Computed values

Q: What does r2SCAN give for dissolved Si in HfB2 (P6/mmm) (rich limits set by the pure elements or spontaneous vacancies, ignoring other compounds) (remark: this method missed its lab check; may not be converged with the cell's size; this route is in doubt)?
A: The Hf-rich equilibrium activation enthalpy of diffusion via V_Hf, with its most stable site as the zero of energy is 13.64 eV and the equilibrium E_a for Hf-vacancy-assisted diffusion from the ground-state site, B-rich is 5.61 eV.